Zn2TeSe in P-4m2 (-1% biaxial strain in the (100) plane) was studied in PET-MAD-S 1.6 (machine-learned potential), where its total energy per atom referenced to zero strain equals 1.746 meV atom⁻¹ and its average in-plane stress (tensile positive) equals -1.084 GPa.

RbKCl2 in P4/mmm (-0.8% uniaxial strain along [001]) was studied in PBE, where its total energy per atom referenced to zero strain equals 0.343 meV atom⁻¹ and its tension-positive uniaxial stress equals -0.344 GPa.

alpha-PbO (-1.5% biaxial strain in the (001) plane) was studied in LDA, where its total energy per atom referenced to zero strain equals 3.707 meV atom⁻¹ and its average in-plane stress (tensile positive) equals -2.063 GPa.

BaLiTeF in P4/nmm (-2.4% biaxial strain in the (110) plane) was studied in r²SCAN, where its total energy per atom referenced to zero strain equals 6.314 meV atom⁻¹ and its average in-plane stress (tensile positive) equals -1.644 GPa.

W2Mo2S3Se5 in P3m1 (+0.8% biaxial strain in the (0001) plane) was studied in PET-OMAD-S+D3(BJ) (machine-learned potential), where its total energy per atom referenced to zero strain equals 1.908 meV atom⁻¹ and its average in-plane stress (tensile positive) equals 2.117 GPa.

Hg4Zn2Se3Te3 in Pm (+1% biaxial strain in the (100) plane) was studied in PET-OMat-S (machine-learned potential), where its total energy per atom referenced to zero strain equals 1.255 meV atom⁻¹ and its average in-plane stress (tensile positive) equals 0.639 GPa.

Within PET-MAD-S 1.6+D3(BJ) (machine-learned potential), W4Se7Te in P3m1 (+3% biaxial strain in the (0001) plane) is found to have a total energy per atom referenced to zero strain of 23.91 meV atom⁻¹ and an average in-plane stress (tensile positive) of 5.657 GPa.

Within PET-OMAD-S (machine-learned potential), Hf2TiSiO8 in I-4m2 (+1.2% shear strain between [110] and [001]) is found to have a total energy per atom referenced to zero strain of 0.271 meV atom⁻¹ and a shear stress τ of 0.672 GPa.

Within MACE-MPA-0 (machine-learned potential), InGaSeTe in Ima2 (-0.75% biaxial strain in the (001) plane) is found to have a total energy per atom referenced to zero strain of 0.546 meV atom⁻¹ and an average in-plane stress (tensile positive) of -0.401 GPa.

Within PBEsol, tetragonal CaTiO3 in I4/mcm (+2.4% biaxial strain in the (001) plane, other dimensions held) is found to have a total energy per atom referenced to zero strain of 14.42 meV atom⁻¹ and an average in-plane stress (tensile positive) of 8.567 GPa.

Within PET-MAD-S 1.6 (machine-learned potential), Ba2CaAs2 in Cmc2_1 (+3.6% biaxial strain in the (001) plane, other dimensions held) is found to have a total energy per atom referenced to zero strain of 22.49 meV atom⁻¹ and an average in-plane stress (tensile positive) of 2.524 GPa.

A freestanding sheet of Ga6TeSe2S3 (+1.6% uniaxial strain along a shortest lattice vector) was studied in PET-OMat-S (machine-learned potential), where its total energy per atom referenced to zero strain equals 1.609 meV atom⁻¹ and its uniaxial stress as force per unit width (positive for tension) equals 1.012 N/m.

antifluorite Na2S in Fm-3m (+1.6% biaxial strain in the (001) plane, other dimensions held) was studied in PBE, where its total energy per atom referenced to zero strain equals 2.170 meV atom⁻¹ and its average in-plane stress (tensile positive) equals 1.047 GPa.

CdZnS2 in P3m1 (+2.4% biaxial strain in the (0001) plane) was studied in PET-OMat-S+D3(BJ) (machine-learned potential), where its total energy per atom referenced to zero strain equals 8.273 meV atom⁻¹ and its average in-plane stress (tensile positive) equals 2.432 GPa.

Mg2CdZnSe4 in Pm (+1% uniaxial strain along [100]) was studied in revPBE, where its total energy per atom referenced to zero strain equals 0.561 meV atom⁻¹ and its tension-positive uniaxial stress equals 0.654 GPa.

SnSiO4 in P2 (-1% uniaxial strain along [010]) was studied in r²SCAN, where its total energy per atom referenced to zero strain equals 0.271 meV atom⁻¹ and its tension-positive uniaxial stress equals -0.319 GPa.

MoSSe in P-6m2 (-0.8% biaxial strain in the (0001) plane) was studied in GFN1-xTB (tight binding) (remark: doubtful: it relaxed to a cell whose proportions differ from the given one's by over 8%), where its total energy per atom referenced to zero strain equals 1.299 meV atom⁻¹ and its average in-plane stress (tensile positive) equals -1.396 GPa.

Within PBEsol, Cd3S2Se in P3m1 (+2% uniaxial strain along [0001]) is found to have a total energy per atom referenced to zero strain of 2.012 meV atom⁻¹ and a tension-positive uniaxial stress of 1.357 GPa.

Within MACE-MPA-0 (machine-learned potential), NbMoPt4Si6 in Pm (-1% uniaxial strain along [010]) is found to have a total energy per atom referenced to zero strain of 0.779 meV atom⁻¹ and a tension-positive uniaxial stress of -1.665 GPa.

GeSc2Se2Te2 in Imm2 (-3% biaxial strain in the (001) plane) was studied in LDA, where its total energy per atom referenced to zero strain equals 28.18 meV atom⁻¹ and its average in-plane stress (tensile positive) equals -6.345 GPa.

Within PBEsol, SiO2 in P6_222 (-1.2% biaxial strain in the (0001) plane) is found to have a total energy per atom referenced to zero strain of 1.750 meV atom⁻¹ and an average in-plane stress (tensile positive) of -1.690 GPa.

WRh3 in P6_3/mmc (+2% biaxial strain in the (0001) plane) was studied in SevenNet-l3i5 (machine-learned potential), where its total energy per atom referenced to zero strain equals 14.34 meV atom⁻¹ and its average in-plane stress (tensile positive) equals 7.506 GPa.

Within PET-OMat-S (machine-learned potential), GeSi5C5Sn in P3m1 (-1% biaxial strain in the (0001) plane) is found to have a total energy per atom referenced to zero strain of 2.260 meV atom⁻¹ and an average in-plane stress (tensile positive) of -2.747 GPa.

TiPO4 in Cmcm (+0.5% biaxial strain in the (010) plane) was studied in PBEsol, where its total energy per atom referenced to zero strain equals 0.327 meV atom⁻¹ and its average in-plane stress (tensile positive) equals 1.284 GPa.

Within RPBE+D3, Li3PS4 in I-42m (+2% uniaxial strain along [110], other dimensions held) is found to have a total energy per atom referenced to zero strain of 0.882 meV atom⁻¹ and a tension-positive uniaxial stress of 0.984 GPa.

Within r²SCAN, MgZnHf2O6 in R3 (+0.5% biaxial strain in the (11-20) plane) is found to have a total energy per atom referenced to zero strain of 0.493 meV atom⁻¹ and an average in-plane stress (tensile positive) of 1.571 GPa.

In2GaAlO6 in P-6m2 (+2.25% uniaxial strain along [0001], other dimensions held) was studied in SevenNet-0+D3(BJ) (machine-learned potential), where its total energy per atom referenced to zero strain equals 4.798 meV atom⁻¹ and its tension-positive uniaxial stress equals 5.854 GPa.

Within SevenNet-l3i5+D3(BJ) (machine-learned potential), gray As in R-3m (-2.4% uniaxial strain along [1-100]) is found to have a total energy per atom referenced to zero strain of 2.747 meV atom⁻¹ and a tension-positive uniaxial stress of -1.671 GPa.

Within MACE-MPA-0 (machine-learned potential), In4PAs3 in R3m (-1.2% uniaxial strain along [11-20]) is found to have a total energy per atom referenced to zero strain of 0.818 meV atom⁻¹ and a tension-positive uniaxial stress of -0.756 GPa.

MnFeNi6 in P4/mmm (+0.5% biaxial strain in the (100) plane) was studied in PET-OMat-S (machine-learned potential), where its total energy per atom referenced to zero strain equals 0.384 meV atom⁻¹ and its average in-plane stress (tensile positive) equals 1.106 GPa.

tetragonal PbTiO3 in P4mm (-1.6% uniaxial strain along [110]) was studied in PET-OMat-S (machine-learned potential) (remark: doubtful: it relaxed to a cell whose proportions differ from the given one's by over 8%), where its total energy per atom referenced to zero strain equals 1.943 meV atom⁻¹ and its tension-positive uniaxial stress equals -2.732 GPa.

cubic SrTiO3 (-1% uniaxial strain along [001]) was studied in rigid-ion Morse (force field), where its total energy per atom referenced to zero strain equals 0.670 meV atom⁻¹ and its tension-positive uniaxial stress equals -1.796 GPa.